DFT results

Compound  Case  Theory  Remark  Total electron impact ionisation cross-section at 500 eV [Å²]  Total electron impact ionisation cross-section at 1000 eV [Å²]
gaseous SiF4  name: silicon tetrafluoride  binary-encounter-Bethe (BEB) theory on Hartree-Fock orbitals with an ωB97M-V threshold  not checked against measurements; its ionization threshold is unsure  3.72  2.39
gaseous SnF4  name: tin tetrafluoride  binary-encounter-Bethe (BEB) theory on Hartree-Fock orbitals with an ωB97M-V threshold  not checked against measurements  4.05  2.59